Calculated properties

When a pair made of Co in an interstitial position and Zn at a substitutional site in Si (charge -1, spin 1, about C3v symmetry, nucleus: Si with 4 Si at 2.35 to 2.36 Å, 4.6 Å from the atom with the most spin, mean of 3 alike) is calculated with DD-PBE0 on HSE06 geometries, the net spin on the atom (in its Voronoi cell) is 0.008 electrons.

When the aqueous-phase reaction [Hg(C2H8N2)(H2O)4]²⁺ + C2H8N2 → [Hg(C2H8N2)2]²⁺ + 4 H2O (ligand, in any protonation state: ethylenediamine) is calculated with PBE0-D3(BJ)/SMD//B3LYP-D4 with 12 explicit outer waters (remark: the same calculation in ωB97M-V/SMD missed its lab check; the method's mean absolute error on like measurements is 3.3 log units; a structure keeps a stray imaginary mode), the log10 of the binding constant at 25 °C is 15.0.

When the reaction CH3C(O)2CHC(CH)O* + O* → CH3C(O)2CHC(C)O* + OH* on Rh(100) is calculated with optB88-vdW//rev-vdW-DF2 (remark: the same calculation in rev-vdW-DF2 missed its lab check), the activation barrier from the separately adsorbed reactants is 1.08 eV.

When the reaction of SiF3-OH with water, assisted by H3PO4, that cleaves its Si-O bond in aqueous solution (3 further explicit waters, etchant at 1 mol/L, associative path) is calculated with r2SCAN-D4/SMD//B3LYP-D4 (remark: this method missed its lab check; the change with temperature is unreliable), the log10 of the Eyring rate per bond in s⁻¹ (80 °C, 1 mol/L of etchant) is 6.5 and the log10 of the Eyring rate per bond in s⁻¹ (160 °C, 1 mol/L of etchant) is 5.8.